Simulation summary

We ran r²SCAN+rVV10//rev-vdW-DF2 on the decomposition of CH3CH(CH3)OH* to CH3C(CH3)OH* + H* over Ir(111) in the presence of coadsorbed cyclopentadienyl (Cp) at 1.9 nm⁻² (surface cell area 1.61 nm²) (remark: the same calculation in rev-vdW-DF2 missed its lab check on clean surfaces' barriers; the layer has a lower arrangement that the search missed) and found that its transition-state energy relative to the adsorbed reactant is 0.80 eV.

We ran rev-vdW-DF2 on the reaction HF* → F* + H* on Al-terminated D023-ZrAl3(110) (remark: this method missed its lab check) and found that its transition-state energy relative to the adsorbed reactant is 0.08 eV and its apparent activation energy relative to the gas-phase reactant is -0.21 eV.

We ran r²SCAN+rVV10//rev-vdW-DF2 on SiH2Br2* → SiH2Br* + Br* on the Si/Ti-terminated C54-TiSi2(131) surface (lattice parameters a < b < c) (remark: the same calculation in rev-vdW-DF2 missed its lab check; an adsorbate has partly split; it probably has a faster way to split) and found that its transition-state energy relative to the adsorbed reactant is 0.06 eV.

When Al(acac)(CH3)2(ads) → Al(acac)(CH3)(ads) + CH3(ads) on Rh(100) (acac: acetylacetonate) is calculated with RPBE//rev-vdW-DF2 (remark: the reactant is unbound in this method, so this means little), the transition-state energy relative to the adsorbed reactant is 0.35 eV.

When the reaction Al(dmap)(CH3)2* → Al(dmap)(CH3)* + CH3* on Al-terminated Ni2Al3(10-11) (dmap: 1-dimethylamino-2-propoxide) is calculated with RPBE//rev-vdW-DF2 (remark: the saddle has no imaginary mode on a rigid slab), the transition-state energy relative to the adsorbed reactant is 0.48 eV and the apparent activation energy relative to the gas-phase reactant is 0.22 eV.

We ran rev-vdW-DF2 on the reaction CH3C(C)C(CH)CH3* → CH3C(C)C(C)CH3* + H* on Al/Ru-terminated RuAl(110) (remark: this method missed its lab check) and found that its transition-state energy relative to the adsorbed reactant is 0.17 eV.

We ran optB88-vdW//rev-vdW-DF2 on the reaction Hf(NH3)CpCl* → HfCpCl* + NH3* on Hf/N-terminated HfN(100) (remark: the same calculation in rev-vdW-DF2 missed its lab check) and found that its transition-state energy relative to the adsorbed reactant is 0.18 eV.

We ran r²SCAN+rVV10//rev-vdW-DF2 on bond cleavage in N2H4* to yield NH2NH* and H* on Mo(321) with an acetylacetonate adlayer of 1.8 ligands nm⁻² (1.67 nm² cell, acac: acetylacetonate) (remark: the same calculation in rev-vdW-DF2 missed its lab check on clean surfaces' barriers; the layer has a lower arrangement that the search missed) and found that its transition-state energy relative to the adsorbed reactant is 0.53 eV and its reverse activation energy relative to the separately adsorbed products is 1.96 eV.

We ran RPBE//rev-vdW-DF2 on the reaction N2H4* → 2 NH2* on Ru(0001) precovered with 2.9 CH2CHCH2 per nm² (1.02 nm² cell) and found that its transition-state energy relative to the adsorbed reactant is 0.49 eV, its reverse activation energy relative to the separately adsorbed products is 2.22 eV and its change in apparent activation energy relative to the clean surface, both measured from the gas phase is 0.98 eV.

We ran rev-vdW-DF2 on the dissociation of adsorbed NO into adsorbed N and O on Al-terminated NiAl(100) (remark: this method missed its lab check) and found that its transition-state energy relative to the adsorbed reactant is 0.03 eV.

When the surface reaction SiCl4* → SiCl3* + Cl* on silicon-terminated NbSi2(10-12) precovered with 3.9 CH3O/nm² (surface cell area 1.53 nm²) is calculated with RPBE//rev-vdW-DF2 (remark: the reactant is unbound in this method, so this means little), the transition-state energy relative to the adsorbed reactant is 1.16 eV.

We ran RPBE//rev-vdW-DF2 on the reaction Pt(CH3)3(Cp)* → Pt(cyclo[CCHCHCHCH])(CH3)3* + H* on Si-terminated PtSi(011) (axes b < a < c) precovered with 5.7 I per nm² (1.58 nm² cell) (remark: the surface itself rearranges; the layer rearranges into a higher form than its reference, and a lower one may exist; the reactant is unbound in this method, so this means little) and found that its transition-state energy relative to the adsorbed reactant is 3.40 eV.